1. Ca3UO6 (tricalcium uranate) (#148): r²SCAN mean on site force constant (Ca) 141 N/m, mean on site force constant (U) 684 N/m, mean on site force constant (O) 158 N/m
2. Na2MnGe2Se6 (#140): r2SCAN+rVV10 mean on site force constant (Na) 21 N/m, mean on site force constant (Mn) 98 N/m, mean on site force constant (Ge) 218 N/m, mean on site force constant (Se) 112 N/m
3. pyrite-type SiN2: r²SCAN mean on site force constant (Si) 475 N/m, mean on site force constant (N) 486 N/m
4. ZnNiGeO4 (P4122): r2SCAN+U mean on site force constant (Zn) 169 N/m, mean on site force constant (Ni) 242 N/m, mean on site force constant (Ge) 427 N/m, mean on site force constant (O) 249 N/m